We ran r2SCAN on CrB-type NbB (r2SCAN-optimized geometry with lattice parameters c < a < b) and found that its ρ₀λ product along a (constant mean free path approximation) is 19.0 ×10⁻¹⁶ Ω m², its b-axis ρ₀λ figure of merit in the constant-mean-free-path approximation is 12.9 ×10⁻¹⁶ Ω m², its resistivity–mean free path product for transport along c, constant-λ approximation is 12.6 ×10⁻¹⁶ Ω m² and its resistivity × mean free path (constant MFP, based on direction-averaged conductivity) is 14.3 ×10⁻¹⁶ Ω m².
When half-Heusler MgPdSb is calculated with TASK (remark: not checked against measurements), the ρ₀ × λ, isotropic constant electron mean free path is 11.5 ×10⁻¹⁶ Ω m².
When C54 TiGe2 (axes labelled so that c > b > a) is calculated with RPBE (remark: not checked against measurements), the ρ₀λ product along a (constant mean free path approximation) is 13.0 ×10⁻¹⁶ Ω m², the b-axis ρ₀λ figure of merit in the constant-mean-free-path approximation is 15.1 ×10⁻¹⁶ Ω m², the resistivity–mean free path product for transport along c, constant-λ approximation is 15.6 ×10⁻¹⁶ Ω m² and the orientation-averaged ρ₀λ figure of merit in the constant-mean-free-path approximation is 14.5 ×10⁻¹⁶ Ω m².
We ran HSE06 on SrCu2Ge2 (#139) (crystal structure from r2SCAN) and found that its ρ₀λ product along a (constant mean free path approximation) is 14.8 ×10⁻¹⁶ Ω m², its resistivity–mean free path product for transport along c, constant-λ approximation is 10.3 ×10⁻¹⁶ Ω m² and its resistivity × mean free path (constant MFP, based on direction-averaged conductivity) is 12.9 ×10⁻¹⁶ Ω m².
We ran r²SCAN + SOC on SrPdGe3 (I4mm) (r2SCAN structure) and found that its ρ₀λ product along a (constant mean free path approximation) is 13.7 ×10⁻¹⁶ Ω m², its resistivity–mean free path product for transport along c, constant-λ approximation is 20.8 ×10⁻¹⁶ Ω m² and its resistivity × mean free path (constant MFP, based on direction-averaged conductivity) is 15.5 ×10⁻¹⁶ Ω m².
We ran PBEsol on Sc5Sn3 (#193) (crystal structure from r2SCAN) and found that its ρ₀λ product along a (constant mean free path approximation) is 39.2 ×10⁻¹⁶ Ω m², its resistivity–mean free path product for transport along c, constant-λ approximation is 31.7 ×10⁻¹⁶ Ω m² and its resistivity × mean free path (constant MFP, based on direction-averaged conductivity) is 36.3 ×10⁻¹⁶ Ω m².
When Hf6PtAl2 (P-62m) (r2SCAN structure) is calculated with LAK, the ρ₀λ product along a (constant mean free path approximation) is 59.5 ×10⁻¹⁶ Ω m², the resistivity–mean free path product for transport along c, constant-λ approximation is 5.96 ×10⁻¹⁶ Ω m² and the resistivity × mean free path (constant MFP, based on direction-averaged conductivity) is 14.9 ×10⁻¹⁶ Ω m².
When CaGaGe (#194) (crystal structure from r2SCAN) is calculated with LAK, the ρ₀λ product along a (constant mean free path approximation) is 71.7 ×10⁻¹⁶ Ω m², the resistivity–mean free path product for transport along c, constant-λ approximation is 29.8 ×10⁻¹⁶ Ω m² and the resistivity × mean free path (constant MFP, based on direction-averaged conductivity) is 48.8 ×10⁻¹⁶ Ω m².
When body-centered tetragonal In (crystal structure from r2SCAN) is calculated with r2SCAN, the ρ₀λ product along a (constant mean free path approximation) is 7.54 ×10⁻¹⁶ Ω m², the resistivity–mean free path product for transport along c, constant-λ approximation is 7.08 ×10⁻¹⁶ Ω m² and the resistivity × mean free path (constant MFP, based on direction-averaged conductivity) is 7.38 ×10⁻¹⁶ Ω m².
We ran PBEsol on SrIrIn2 (Cmcm) (r2SCAN structure, axes a < c < b) and found that its ρ₀λ product along a (constant mean free path approximation) is 13.1 ×10⁻¹⁶ Ω m², its b-axis ρ₀λ figure of merit in the constant-mean-free-path approximation is 32.4 ×10⁻¹⁶ Ω m², its resistivity–mean free path product for transport along c, constant-λ approximation is 15.2 ×10⁻¹⁶ Ω m² and its resistivity × mean free path (constant MFP, based on direction-averaged conductivity) is 17.3 ×10⁻¹⁶ Ω m².
We ran HSE06 on fluorite-type LuH2 (#225) (crystal structure from r2SCAN) and found that its ρ₀ × λ, isotropic constant electron mean free path is 13.9 ×10⁻¹⁶ Ω m².
We ran HSE06 on Sc3Cu4Ge4 (#71) (r2SCAN-relaxed structure, a < b < c) and found that its ρ₀λ product along a (constant mean free path approximation) is 22.4 ×10⁻¹⁶ Ω m², its b-axis ρ₀λ figure of merit in the constant-mean-free-path approximation is 28.4 ×10⁻¹⁶ Ω m², its resistivity–mean free path product for transport along c, constant-λ approximation is 49.4 ×10⁻¹⁶ Ω m² and its resistivity × mean free path (constant MFP, based on direction-averaged conductivity) is 30.0 ×10⁻¹⁶ Ω m².
We ran LAK on Nb5Ni4P4 (#87) (crystal structure from r2SCAN) and found that its ρ₀λ product along a (constant mean free path approximation) is 25.0 ×10⁻¹⁶ Ω m², its resistivity–mean free path product for transport along c, constant-λ approximation is 21.2 ×10⁻¹⁶ Ω m² and its resistivity × mean free path (constant MFP, based on direction-averaged conductivity) is 23.6 ×10⁻¹⁶ Ω m².
We ran r²SCAN + SOC on La2Zn5Pb (#63) (r2SCAN-optimized geometry with lattice parameters a < c < b) and found that its ρ₀λ product along a (constant mean free path approximation) is 16.3 ×10⁻¹⁶ Ω m², its b-axis ρ₀λ figure of merit in the constant-mean-free-path approximation is 54.9 ×10⁻¹⁶ Ω m², its resistivity–mean free path product for transport along c, constant-λ approximation is 33.8 ×10⁻¹⁶ Ω m² and its resistivity × mean free path (constant MFP, based on direction-averaged conductivity) is 27.5 ×10⁻¹⁶ Ω m².
We ran r2SCAN on LuZn2 (#74) (r2SCAN-relaxed structure, a < b < c) and found that its ρ₀λ product along a (constant mean free path approximation) is 11.7 ×10⁻¹⁶ Ω m², its b-axis ρ₀λ figure of merit in the constant-mean-free-path approximation is 13.5 ×10⁻¹⁶ Ω m², its resistivity–mean free path product for transport along c, constant-λ approximation is 17.4 ×10⁻¹⁶ Ω m² and its resistivity × mean free path (constant MFP, based on direction-averaged conductivity) is 13.8 ×10⁻¹⁶ Ω m².
When hexagonal HfRuP is calculated with TASK (remark: not checked against measurements; the lattice has imaginary phonons at 295 K in one or more functionals), the ρ₀λ product along a (constant mean free path approximation) is 33.8 ×10⁻¹⁶ Ω m², the resistivity–mean free path product for transport along c, constant-λ approximation is 8.24 ×10⁻¹⁶ Ω m² and the orientation-averaged ρ₀λ figure of merit in the constant-mean-free-path approximation is 16.6 ×10⁻¹⁶ Ω m².